Calculated properties

orthorhombic AlSiCN in Pmn2₁ | r2SCAN | density: 3.24 g/cm³ | energy above competing phases: 25 meV/atom | cohesive energy: 6.11 eV/atom
orthorhombic OsBeGe in Fdd2 | r2SCAN | density: 12.33 g/cm³ | energy above competing phases: 12 meV/atom | cohesive energy: 5.45 eV/atom
BiMgSiF9 in R3c | rev-vdW-DF2 | density: 4.55 g/cm³ | energy above competing phases: 43 meV/atom
tetragonal Ba₂Ag₃InSn₄ in P4̄m2 | r2SCAN | density: 7.16 g/cm³ | energy above competing phases: 0 meV/atom | cohesive energy: 3.26 eV/atom | states at Fermi level: 0.43 per eV per atom
triclinic Cs₄BiSb₃ in P1̄ | r2SCAN | density: 4.71 g/cm³ | energy above competing phases: 0 meV/atom | cohesive energy: 2.18 eV/atom
tetragonal Ta₃Bi in P4/nmm | r2SCAN+rVV10 | density: 14.74 g/cm³ | energy above competing phases: 27 meV/atom | cohesive energy: 6.80 eV/atom | states at Fermi level: 0.73 per eV per atom
orthorhombic KIn₃Cl₆ in Pmc2₁ | r2SCAN+rVV10 | density: 3.48 g/cm³ | energy above competing phases: 105 meV/atom | cohesive energy: 3.05 eV/atom | states at Fermi level: 0.18 per eV per atom
LiBa2AlSi2 in Ibam | r2SCAN | density: 3.79 g/cm³ | energy above competing phases: -33 meV/atom | cohesive energy: 3.57 eV/atom | states at Fermi level: 0.08 per eV per atom
orthorhombic Ti₃W₂O₁₂ in Pbcn | r2SCAN | density: 4.18 g/cm³ | energy above competing phases: 106 meV/atom | cohesive energy: 6.51 eV/atom
Tl2GeS4 in C2/m | r2SCAN+rVV10 | density: 5.47 g/cm³ | energy above competing phases: 22 meV/atom | cohesive energy: 3.41 eV/atom
orthorhombic YNi₂Cu₂Zn in Cmmm | r2SCAN | density: 7.74 g/cm³ | energy above competing phases: 2 meV/atom | cohesive energy: 4.08 eV/atom | states at Fermi level: 0.58 per eV per atom
orthorhombic K₂FeO₃ in Pbcn | r2SCAN+U | density: 3.28 g/cm³ | energy above competing phases: 13 meV/atom
orthorhombic-I SnO₂ | r2SCAN | density: 7.28 g/cm³ | energy above competing phases: 87 meV/atom | cohesive energy: 4.76 eV/atom [expt.: SnO2 (P42/mnm): cohesive energy = 4.76 eV per atom (heats of formation); SnO2 (tetragonal, P42/mnm): density = 6.9 g/cm³]
monoclinic BaLaN₄ in C2 | r2SCAN | density: 5.64 g/cm³ | energy above competing phases: 32 meV/atom | cohesive energy: 5.01 eV/atom | states at Fermi level: 0.53 per eV per atom
tetragonal BeGeN₂ in P4₁2₁2 | r2SCAN | density: 4.75 g/cm³ | energy above competing phases: 47 meV/atom | cohesive energy: 5.03 eV/atom
tetragonal Ca₂HfZrN₄ in I4̄m2 | r2SCAN | density: 6.47 g/cm³ | energy above competing phases: 103 meV/atom | cohesive energy: 6.11 eV/atom
Li2NiIr2Zn in Amm2 | r2SCAN | density: 11.51 g/cm³ | energy above competing phases: 88 meV/atom | cohesive energy: 4.10 eV/atom | states at Fermi level: 0.57 per eV per atom
tetragonal FeCo₁₄Ge in P4/mmm | r2SCAN | density: 8.95 g/cm³ | energy above competing phases: 67 meV/atom | cohesive energy: 4.65 eV/atom | states at Fermi level: 0.67 per eV per atom
MnP-type NiSi | r2SCAN | density: 6.06 g/cm³ | energy above competing phases: -30 meV/atom | cohesive energy: 5.12 eV/atom | states at Fermi level: 0.25 per eV per atom [expt.: density = 5.93 g/cm³]
triclinic Os₄Te₃Se₅ in P1 | r2SCAN+rVV10 | density: 11.03 g/cm³ | energy above competing phases: 37 meV/atom | cohesive energy: 4.82 eV/atom
orthorhombic CoBiSb₂ in Immm | r2SCAN+rVV10 | density: 8.85 g/cm³ | energy above competing phases: 58 meV/atom | cohesive energy: 3.33 eV/atom
trigonal Rh₂WO₆ in P321 | r2SCAN+U | density: 8.41 g/cm³ | energy above competing phases: 17 meV/atom
rhombohedral Cs₄MgSb₂ in R3̄m | r2SCAN+rVV10 | density: 3.43 g/cm³ | energy above competing phases: 91 meV/atom | cohesive energy: 2.07 eV/atom
hexagonal Ca₆LaPt₃ in P6₃mc | r2SCAN | density: 5.42 g/cm³ | energy above competing phases: 25 meV/atom | cohesive energy: 4.11 eV/atom | states at Fermi level: 0.53 per eV per atom